crystal; space group; method; result
Ca3ZnN; Pm-3m; r²SCAN; "modulus of elasticity in shear 42.7 GPa; Young's modulus E 100 GPa; Poisson coefficient 0.17; theoretical density 2.87 g/cm³; bulk modulus −V(∂P/∂V) 51.3 GPa; universal anisotropy factor AU 0.00"
Ca-Ag-Zn compound Ca3Ag2Zn; P4/mmm; r²SCAN; atomic volume 24.8 Å3/atom
rubidium sodium neptunium iodide (RbNa2NpI6); R3; r2SCAN+U; "n(Rb 4p) per atom summed over filled states 6.0; DOS-weighted average of E − E_VBM over occupied Rb 4p states -10.31 eV; n(Np 6d) per atom summed over filled states 1.8; n(Np 5f) per atom summed over filled states 4.2; DOS-weighted average of E − E_VBM over occupied Np 5f states -0.50 eV; n(I 5p) per atom summed over filled states 5.5"
palladium titanium fluoride (PdTiF6); R-3; r²SCAN; "mean net atomic charge of Pd from Bader analysis 1.43 e; mean net atomic charge of Ti from Bader analysis 2.55 e; mean net atomic charge of F from Bader analysis -0.66 e"
Sr-Ca-Cu compound SrCa2Cu; Cmcm; r²SCAN; "nearest-neighbour Ca–Cu distance 3.05 Å; nearest-neighbour Sr–Cu distance 3.16 Å"
molybdenum iron boride; Immm; r²SCAN; heat of formation -0.41 eV/atom
C10H17Cl4N3V; P-1; r2SCAN+rVV10; "mean net atomic charge of N from Bader analysis -1.16 e; mean net atomic charge of H from Bader analysis 0.09 e; mean net atomic charge of V from Bader analysis 1.86 e; mean net atomic charge of C from Bader analysis 0.19 e; mean net atomic charge of Cl from Bader analysis -0.46 e"
rhombohedral SbI3; R-3; r2SCAN+rVV10; "electron mass m* in the basal (ab) plane 0.90 m₀; electron m* (∥ c) 1.3 m₀"
protactinium vanadium oxide (PaV3O6); R3; r2SCAN+U; Js 0.20 T
calciotantite (Ta4CaO11); -; r2SCAN shifted to the HSE06 gap; "RI at 589 nm (polarization ⊥ c) 2.11; refractive index at 589 nm for light polarized along c 2.18"
lanthanum monophosphide; P63/mmc; r2SCAN+rVV10; "imaginary part of the interband dielectric function at 0.5 eV 15; imaginary part of the interband dielectric function at 0.75 eV 8.5; imaginary part of the interband dielectric function at 1 eV 6.1; imaginary part of the interband dielectric function at 1.25 eV 6.1; imaginary part of the interband dielectric function at 1.5 eV 6.2; imaginary part of the interband dielectric function at 2 eV 6.2"
CuInAl4S8; R3m; r²SCAN; "electron mass m* in the basal (ab) plane 0.56 m₀; electron m* (∥ c) 0.38 m₀"